Within hybrid DFT (HSE06), AuRbO<sub>2</sub> (C2/m) is found to have an optical absorption threshold at 10 per micron of 4.451 eV, a reflectivity R(λ = 589 nm) of 10.87 %, a refractive index n (λ = 589 nm) of 1.983, a k at 589 nm of 0.000, a refractive index n (λ = 193 nm) of 1.912 and a k at 193 nm of 0.824.

ScNaRb<sub>2</sub>Cl<sub>6</sub> (Fm-3m) was studied in DFT-PBEsol, where its optical absorption threshold at 10 per micron equals 4.267 eV, its reflectivity R(λ = 589 nm) equals 8.979 %, its refractive index n (λ = 589 nm) equals 1.856, its k at 589 nm equals 0.000, its refractive index n (λ = 193 nm) equals 1.695 and its k at 193 nm equals 0.482.

Within GAM, alpha-sodium metaaluminate (R-3m) is found to have an optical absorption threshold at 10 per micron of 5.444 eV, a reflectivity R(λ = 589 nm) of 7.076 %, a refractive index n (λ = 589 nm) of 1.725, a k at 589 nm of 0.000, a refractive index n (λ = 193 nm) of 1.930 and a k at 193 nm of 0.262. Experimentally, NaAlO2 (Pna21) has a refractive index of 1.566 (at 589 nm).

Within hybrid DFT (HSE06), Al<sub>2</sub>CuNaO<sub>4</sub> (R-3m) (2 + 2 superlattice) is found to have an optical absorption threshold at 10 per micron of 4.902 eV, a reflectivity R(λ = 589 nm) of 8.112 %, a refractive index n (λ = 589 nm) of 1.796, a k at 589 nm of 0.000, a refractive index n (λ = 193 nm) of 1.873 and a k at 193 nm of 0.347.

Within MS0, IrLiRb<sub>2</sub>O<sub>6</sub> (Fm-3m) is found to have an optical absorption threshold at 10 per micron of 1.350 eV, a reflectivity R(λ = 589 nm) of 53.91 %, a refractive index n (λ = 589 nm) of 2.733, a k at 589 nm of 3.127, a refractive index n (λ = 193 nm) of 2.378 and a k at 193 nm of 0.633.

beryllium telluride (P4<sub>2</sub>/mnm) was studied in evGW0@r²SCAN, where its optical absorption threshold at 10 per micron equals 4.780 eV, its reflectivity R(λ = 589 nm) equals 19.31 %, its refractive index n (λ = 589 nm) equals 2.568, its k at 589 nm equals 0.000, its refractive index n (λ = 193 nm) equals 3.120 and its k at 193 nm equals 3.281. When BeTe (F-43m) is measured, the refractive index is 2.65 (at 589 nm).

Within hybrid DFT (HSE06), caesium hexafluorotitanate (Fm-3m) is found to have an optical absorption threshold at 10 per micron of 7.515 eV, a reflectivity R(λ = 589 nm) of 3.666 %, a refractive index n (λ = 589 nm) of 1.474, a k at 589 nm of 0.000, a refractive index n (λ = 193 nm) of 1.646 and a k at 193 nm of 0.000.

Within r²SCAN+rVV10, Sc<sub>2</sub>Sr<sub>3</sub>O<sub>5</sub>Te (P4/mmm) is found to have an optical absorption threshold at 10 per micron of 4.122 eV, a reflectivity R(λ = 589 nm) of 15.50 %, a refractive index n (λ = 589 nm) of 2.298, a k at 589 nm of 0.000, a refractive index n (λ = 193 nm) of 2.411 and a k at 193 nm of 1.494.

ZnSnSe<sub>2</sub> (Pmmn) was studied in r²SCAN+rVV10 (remark: doubtful), where its optical absorption threshold at 10 per micron equals 1.399 eV and its k at 589 nm equals 2.080.

Within hybrid DFT (HSE06), HgCs<sub>2</sub>Te<sub>2</sub> (I4/mmm) is found to have an optical absorption threshold at 10 per micron of 3.622 eV, a reflectivity R(λ = 589 nm) of 11.82 %, a refractive index n (λ = 589 nm) of 2.048, a k at 589 nm of 0.000, a refractive index n (λ = 193 nm) of 1.718 and a k at 193 nm of 1.046.

Within DFT (r2SCAN), MgNaCsSe<sub>2</sub> (I-4m2) is found to have an optical absorption threshold at 10 per micron of 3.959 eV, a reflectivity R(λ = 589 nm) of 13.38 %, a refractive index n (λ = 589 nm) of 2.154, a k at 589 nm of 0.000, a refractive index n (λ = 193 nm) of 1.836 and a k at 193 nm of 1.369.

Within hybrid DFT (HSE06), SrKSb (P4/nmm) (on the lattice of KCaSb) is found to have an optical absorption threshold at 10 per micron of 2.628 eV, a reflectivity R(λ = 589 nm) of 23.58 %, a refractive index n (λ = 589 nm) of 2.887, a k at 589 nm of 0.061, a refractive index n (λ = 193 nm) of 1.126 and a k at 193 nm of 1.395.

Within hybrid DFT (HSE06), YKS<sub>2</sub> (P-3m1) (on the lattice of KBiS2) is found to have an optical absorption threshold at 10 per micron of 4.331 eV, a reflectivity R(λ = 589 nm) of 13.49 %, a refractive index n (λ = 589 nm) of 2.161, a k at 589 nm of 0.000, a refractive index n (λ = 193 nm) of 2.511 and a k at 193 nm of 0.790.

NaBC (P63/mmc) was studied in DFT (LDA), where its optical absorption threshold at 10 per micron equals 1.381 eV, its reflectivity R(λ = 589 nm) equals 30.40 %, its refractive index n (λ = 589 nm) equals 3.023, its k at 589 nm equals 1.090, its refractive index n (λ = 193 nm) equals 1.761 and its k at 193 nm equals 1.342.

β-beryllia was studied in hybrid DFT (HSE06), where its optical absorption threshold at 10 per micron equals 9.723 eV, its reflectivity R(λ = 589 nm) equals 5.788 %, its refractive index n (λ = 589 nm) equals 1.634, its k at 589 nm equals 0.000, its refractive index n (λ = 193 nm) equals 1.730 and its k at 193 nm equals 0.000. Measurements on BeO (phase not stated) find a refractive index of 1.73 (at 589 nm, single value).

Within DFT (LDA), AlIrHfCa (F-43m) is found to have an optical absorption threshold at 10 per micron of 1.576 eV, a reflectivity R(λ = 589 nm) of 64.61 %, a refractive index n (λ = 589 nm) of 5.150, a k at 589 nm of 4.514, a refractive index n (λ = 193 nm) of 1.462 and a k at 193 nm of 2.221.